First-principles data

TaCoSi (Pnma) by r2SCAN → magnetic moment 0.00 Bohr magnetons per atom
Y4Ni2C5 (Pmm2) by r2SCAN → magnetic moment 0.00 Bohr magnetons per atom
TlGaCr2O8 (C2/m) by r2SCAN → magnetic moment 0.00 Bohr magnetons per atom
Sr2AuAs (Fm-3m) by r2SCAN → magnetic moment 0.00 Bohr magnetons per atom
Lu2CdS4 (Fd-3m) by r2SCAN+rVV10 → magnetic moment 0.00 Bohr magnetons per atom
NaAg(IO3)2 (P21/c) by r2SCAN → magnetic moment 0.00 Bohr magnetons per atom
rhombohedral K2Sn2O3 (R-3m) by r2SCAN+rVV10 → magnetic moment 0.00 Bohr magnetons per atom
LiInSiO4 (Pnma) by r2SCAN+rVV10 → magnetic moment 0.00 Bohr magnetons per atom
SiOTe (Cmc21) by r2SCAN+rVV10 → magnetic moment 0.00 Bohr magnetons per atom
KNb3O7 (I-4m2) by r2SCAN → magnetic moment 0.00 Bohr magnetons per atom
HfNI (R-3m) by HSE06+D3 → magnetic moment 0.00 Bohr magnetons per atom
K4TiSiS6 (Cm) by r2SCAN → magnetic moment 0.00 Bohr magnetons per atom
B2 LuRh by r2SCAN → magnetic moment 0.00 Bohr magnetons per atom
NaSbS2 (Fdd2) by r2SCAN+rVV10 → magnetic moment 0.00 Bohr magnetons per atom
K4Mg4H3F9 (Pm-3n) by r2SCAN → magnetic moment 0.00 Bohr magnetons per atom
CaNi2 (P6/mmm) by r2SCAN → magnetic moment 0.00 Bohr magnetons per atom